Computed values

DFT-PBEsol gives LaAg$_{2}$Cd$_{2}$ (I4/mmm) an enthalpy of formation of -0.16 eV per atom.
DFT-HSE06 gives Sc$_{2}$In$_{2}$SbTe$_{3}$ (Imm2) (remark: doubtful: it includes the strain energy of another functional's geometry) an enthalpy of formation of -0.77 eV per atom.